Q: What does GGA-PBEsol give for the (11-20) surface of MgZn2S2Se in P3m1 (7.9 Å film)?
A: The electron affinity χ is 3.74 eV.

Task: estimate the LDA result for a 2D sheet of MoSSe in Cm, monoclinic (2L).
Answer: electron affinity χ 4.24 eV

Q: What does GGA-PBE give for the (010) face of Sn2Sb2SeTe4 in Cm, monoclinic (12.2-Å-thick slab)?
A: The electron affinity χ is 4.07 eV.

Task: estimate the PBE+D3(BJ) result for a 2D sheet of ordered HfS1.5Se0.5 in Cm, monoclinic (2L).
Answer: electron affinity χ 5.19 eV